First-principles data

r2SCAN predicts that BaMg2Al2N4 in Cm has a CBM effective mass of 0.67 m_0.